First-principles data

wurtzite AlN (space group P63mc), Al on N's site, net spin 2 μB at charge 0 and 1 μB at charge -1; DD-r²SCAN (remark: such barriers missed their lab check, and real ones can be far lower); ΔEb for e⁻ capture (Marcus), initial charge state 0: 0.64 eV
monoclinic HfO2, tungsten at an interstitial site, spin state with total moment 0 μB for defect charge 0 and 1 μB for defect charge -1; r2SCAN (remark: the spin is unsure; a lower electronic state was found; the host also self-traps holes; from an extrapolated curve; such barriers missed their lab check, and real ones can be far lower); Marcus activation energy for hole capture by the defect in charge state -1: 1.86 eV
HfZrO4 (space group Pc), W on Hf's site next to interstitial H, net spin 1 μB at charge +2 and 2 μB at charge +1, in a metastable form at charge +1; DD-r²SCAN (remark: the pair isn't bound at some charges; the host also self-traps holes; such barriers missed their lab check, and real ones can be far lower); Marcus activation energy for hole capture by the defect in charge state +1: 1.70 eV
C (space group Fd-3m, #227), substitutional scandium dopant, spin state with total moment 0 μB for defect charge +1 and 1 μB for defect charge 0; DD-r²SCAN (remark: the spin is unsure; may be a broken-symmetry spin state; such barriers missed their lab check, and real ones can be far lower); Marcus activation energy for hole capture by the defect in charge state 0: 1.40 eV
rutile GeO2 (space group P42/mnm, #136), substitutional yttrium on the germanium site, spin state with total moment 1 μB for defect charge 0 and 0 μB for defect charge -1; HISS (remark: from an extrapolated curve; such barriers missed their lab check, and real ones can be far lower); ΔEb for e⁻ capture (Marcus), initial charge state 0: 1.14 eV; hole capture barrier Eb (classical, CCD, initial charge state q = -1): 0.05 eV; Marcus activation energy for hole capture by the defect in charge state -1: 0.05 eV
3C-SiC, substitutional cobalt on the silicon site, spin state with total moment 0 μB for defect charge +1 and 1 μB for defect charge 0; HISS (remark: such barriers missed their lab check, and real ones can be far lower); ΔEb for e⁻ capture (Marcus), initial charge state +1: 1.69 eV; hole capture barrier Eb (classical, CCD, initial charge state q = 0): 0.44 eV; Marcus activation energy for hole capture by the defect in charge state 0: 0.36 eV
Si, substitutional oxygen dopant, spin state with total moment 1 μB for defect charge +1 and 0 μB for defect charge 0; r2SCAN (remark: it has rearranged away from the named sites; a lower electronic state was found; other motions may carry the capture; one charge would lose its carrier to a band; from an extrapolated curve; such barriers missed their lab check, and real ones can be far lower); ΔEb for e⁻ capture (Marcus), initial charge state +1: 0.26 eV
beta-Ga2O3 (space group C2/m), Na on Ga's site, on the Ga site with 6 O neighbours at a mean 2.00 Å, net spin 0 μB at charge 0 and 1 μB at charge -1; HISS (remark: a lower electronic state was found; one vibration describes it poorly; the host also self-traps holes; from an extrapolated curve; such barriers missed their lab check, and real ones can be far lower); Marcus activation energy for hole capture by the defect in charge state -1: 0.33 eV
beta-Si3N4, substitutional technetium on the silicon site, spin state with total moment 0 μB for defect charge -1 and 1 μB for defect charge -2; HSE06 (remark: the carrier changes its orbital on the way; such barriers missed their lab check, and real ones can be far lower); ΔEb for e⁻ capture (Marcus), initial charge state -1: 0.01 eV
Ga1 N1, gallium vacancy defect adjacent to substitutional cadmium on the gallium site, spin-polarized, total moment 2 μB at charge state 0 and 3 μB at charge state -1, not the lowest-energy structure but a metastable one at charge state 0; r2SCAN (remark: the same atoms are lower as another defect; may be a broken-symmetry spin state; the spin is unsure; such barriers missed their lab check, and real ones can be far lower); ΔEb for e⁻ capture (Marcus), initial charge state 0: 2.11 eV; Marcus activation energy for hole capture by the defect in charge state -1: 0.02 eV
zinc-blende GaAs (space group F-43m), C on As's site next to a vacancy of As, net spin 0 μB at charge 0 and 1 μB at charge -1, in a metastable form at charge 0; DD-r²SCAN (remark: one charge is never the lowest (negative U); other motions may carry the capture; such barriers missed their lab check, and real ones can be far lower); Marcus activation energy for hole capture by the defect in charge state -1: 0.24 eV
hexagonal La2O3 (space group P-3m1), Sb on La's site, net spin 0 μB at charge +2 and 1 μB at charge +1, in a metastable form at charge +1; DD-r²SCAN (remark: one charge is never the lowest (negative U); one vibration describes it poorly; such barriers missed their lab check, and real ones can be far lower); ΔEb for e⁻ capture (Marcus), initial charge state +2: 0.00 eV
alpha-Al2O3 (space group R-3c, #167), molybdenum at an interstitial site, spin state with total moment 2 μB for defect charge +4 and 3 μB for defect charge +3; HISS (remark: the same atoms are lower as another defect; an unsure charge correction; such barriers missed their lab check, and real ones can be far lower); Marcus activation energy for hole capture by the defect in charge state +3: 0.10 eV
α-quartz SiO2, hydrogen at an interstitial site adjacent to substitutional fluorine on the oxygen site, spin state with total moment 1 μB for defect charge +1 and 0 μB for defect charge 0; DD-r²SCAN (remark: one charge is never the lowest (negative U); one vibration describes it poorly; such barriers missed their lab check, and real ones can be far lower); ΔEb for e⁻ capture (Marcus), initial charge state +1: 1.29 eV; Marcus activation energy for hole capture by the defect in charge state 0: 0.02 eV
bixbyite In2O3 (space group Ia-3), Zn on In's site next to a vacancy of In, on the In site with 6 O neighbours at a mean 2.18 Å and the In site with 6 O neighbours at a mean 2.19 Å, net spin 0 μB at charge -2 and 1 μB at charge -3, in a metastable form at charge -2; HISS (remark: one charge is never the lowest (negative U); a lower electronic state was found; the pair isn't bound at some charges; one vibration describes it poorly; the host also self-traps holes; from an extrapolated curve; such barriers missed their lab check, and real ones can be far lower); Marcus activation energy for hole capture by the defect in charge state -3: 0.09 eV
Ge, substitutional gallium dopant adjacent to a substitutional aluminum dopant, spin state with total moment 1 μB for defect charge -1 and 0 μB for defect charge -2; HISS (remark: the pair isn't bound at some charges; from an extrapolated curve; such barriers missed their lab check, and real ones can be far lower); ΔEb for e⁻ capture (Marcus), initial charge state -1: 0.27 eV; hole capture barrier Eb (classical, CCD, initial charge state q = -2): 0.10 eV; Marcus activation energy for hole capture by the defect in charge state -2: 0.05 eV